r2SCAN predicts that monoclinic ordered Ga0.5Al0.5N [#12] has a theoretical density of 5.868 g cm⁻³, an average nearest-neighbor distance ⟨d_NN⟩ of 2.054 Å, a unit-cell parameter a of 15.18 Å, a lattice constant b of 2.921 Å, a cell length c of 5.065 Å and a β angle of the conventional unit cell of 109.4 deg.
PBEsol predicts that monoclinic H2HgSiO4 [#6] has a theoretical density of 7.122 g cm⁻³, an average nearest-neighbor distance ⟨d_NN⟩ of 1.395 Å, a unit-cell parameter a of 4.624 Å, a lattice constant b of 2.857 Å, a cell length c of 5.209 Å and a β angle of the conventional unit cell of 93.43 deg.
LDA gives cubic barium zirconate (-1.5% isotropic strain within the (001) plane) a theoretical density of 6.519 g cm⁻³, an average nearest-neighbor distance ⟨d_NN⟩ of 2.229 Å, a shortest Zr–X distance (X in the first shell) of 2.049 Å, a d_max from Zr to its first coordination shell of 2.097 Å and a lattice strain perpendicular to the (001) planes of 0.790 %. When unstrained BaZrO3 (cubic, Pm-3m) is measured, the density is 6.26 g/cm³ (theoretical (X-ray) density).
LDA gives tetragonal hafnium silicate [#119] a theoretical density of 6.805 g cm⁻³, an average nearest-neighbor distance ⟨d_NN⟩ of 1.818 Å, a unit-cell parameter a of 3.682 Å, a cell length c of 9.739 Å and an average distance from the Si site to its 6 nearest neighbors of 1.821 Å. Experiment gives HfSiO4 (phase not stated) a density of 6.97 g/cm³.